First-principles data

We ran DD-r²SCAN on Ru on Si's site in 3C-SiC (F-43m) (net spin 1 μB at charge +1 and 0 μB at charge 0) (remark: such barriers missed their lab check, and real ones can be far lower) and found that its classical capture barrier from the configuration-coordinate curves (electron capture at charge +1) is 2.09 eV, its Marcus capture barrier (electron capture at charge +1) is 2.12 eV, its classical capture barrier from the configuration-coordinate curves (hole capture at charge 0) is 0.64 eV and its Marcus capture barrier (hole capture at charge 0) is 0.59 eV.